{"compound": "Ti substituting for Al at the Σ5 (210)[001] symmetric tilt grain boundary in CsCl-type NiAl", "system": "1.36 solute atoms per nm²", "method": "r²SCAN", "smallest distance between an titanium atom and any nickel atom [angstrom]": 2.46, "smallest distance between an titanium atom and any aluminum atom [angstrom]": 2.88, "Ti solute Bader net charge [e]": 1.38, "change in grain boundary normal expansion with respect to the clean boundary [angstrom]": 0.00}